- Zr5Os3C in P4/mmm, #123: r2SCAN heat of formation -0.62 eV per atom
- LuMnMoO4 in Imma, #74: r2SCAN+U heat of formation -2.65 eV per atom